Computed values

ZrTiMoPd (#216) / EAM (force field) (remark: without LO-TO splitting) / highest Γ-point phonon frequency 213 cm-1
Ca₂Pd₂Bi (#127) / PBEsol (remark: without LO-TO splitting) / highest Γ-point phonon frequency 221 cm-1
Bi₂Sb₂Se₃Te₃ (#10) / LDA (remark: without LO-TO splitting) / highest Γ-point phonon frequency 174 cm-1
NiCuSn₆ (#148) / PBEsol (remark: without LO-TO splitting) / highest Γ-point phonon frequency 235 cm-1
InSnBi (#107) / PBEsol (remark: without LO-TO splitting) / highest Γ-point phonon frequency 100 cm-1
GaAlBAs₃ (#44) / MACE-MPA-0 (machine-learned potential) (remark: without LO-TO splitting) / highest Γ-point phonon frequency 418 cm-1
Ag₈Zn₂Ga (#12) / PET-OMat-S (machine-learned potential) (remark: without LO-TO splitting) / highest Γ-point phonon frequency 151 cm-1
Zr4NiCu (P4/mcc) / PBEsol (remark: without LO-TO splitting) / highest Γ-point phonon frequency 235 cm-1